Simulation summary

Zr2FePdCu2In2 (P-4m2)
functional: r2SCAN meta-GGA
resistivity–mean free path product along the worst axis: 18.9 ×10⁻¹⁶ Ω m²